Calculated properties

With MEAM (force field), we obtain for Pt2Cu in I4/mmm, no. 139 an atomic volume of 14.0 Å³/atom.